Simulation summary

GaAl2Sb3 in No. 119, Se_Sb defect (next to 4 Al), substituted fraction x = 1/15; r2SCAN; a-axis length 4.352 Å; lattice parameter c 18.44 Å; ⟨dNN⟩ (dopant site, 4-fold coordination) 2.607 Å; volumetric strain based on volume per atom -0.776 %
cubic rhenium trioxide, W_Re defect, substituted fraction x = 1/8; PBE (remark: doubtful: the k-mesh, or the interpolation on it, may be too coarse); D(E) averaged from about 0.4 eV below to about 0.4 eV above EF 0.234 states/eV per atom
TiSi (titanium monosilicide), (010) slab, thickness ≈ 8 Å, Zr substituted for the outermost Ti; PBEsol; D(E) averaged from about 0.2 eV below to about 0.2 eV above EF 0.739 states/eV per atom
SiCO4 in No. 20; MACE-MPA-0 (machine-learned potential); ΔEf -1.96 eV per atom